First-principles data

At the LDA (VWN) level, Hf3VN4 (P-6m2) shows a DOS within ~0.2 eV of EF of 0.520 states/eV per atom.

According to DFT (r2SCAN), Sb2Al2N3P (P3m1) has a DOS within ~0.2 eV of EF of 0.328 states/eV per atom.

According to DFT (r2SCAN), AgGaSi5 (silver gallium silicide) (P4/mmm) (on the lattice of AgGaAl5) has a DOS within ~0.2 eV of EF of 0.389 states/eV per atom.

At the hybrid DFT (HSE06) level, Zr4CN2 (I4/mmm) shows a DOS within ~0.2 eV of EF of 0.386 states/eV per atom.